DFT results

r2SCAN+U gives MoPO4 [Cmcm] an average second-order on-site IFC of Mo atoms of 355 N/m, an average second-order on-site IFC of P atoms of 1004 N/m and an average second-order on-site IFC of O atoms of 356 N/m.

DFT-r2SCAN gives MgZnGeO4 [P4_122] an average second-order on-site IFC of Mg atoms of 206 N/m, an average second-order on-site IFC of Zn atoms of 170 N/m, an average second-order on-site IFC of Ge atoms of 440 N/m and an average second-order on-site IFC of O atoms of 250 N/m.

DFT-r2SCAN predicts that MnScAlS4 [Imma] has an average second-order on-site IFC of Mn atoms of 69 N/m, an average second-order on-site IFC of Sc atoms of 136 N/m, an average second-order on-site IFC of Al atoms of 171 N/m and an average second-order on-site IFC of S atoms of 127 N/m.

DFT-r2SCAN gives NaLi2Ba3H9 [P-3m1] an average second-order on-site IFC of Na atoms of 77 N/m, an average second-order on-site IFC of Li atoms of 53 N/m, an average second-order on-site IFC of Ba atoms of 72 N/m and an average second-order on-site IFC of H atoms of 37 N/m.